formula & space group & method & c44 [GPa] & polycrystalline Poisson's ratio ν (Hill average) & longitudinal acoustic velocity (polycrystalline average) [km/s] & speed of sound (shear waves, polycrystal) [km/s] & Debye temperature from elastic wave velocities [K] \\
\hline
Sn₃Pd₂ & P6₃/mmc & SevenNet-l3i5 (machine-learned potential) & 15.50 & 0.413 & 3.379 & 1.303 & 156.4 \\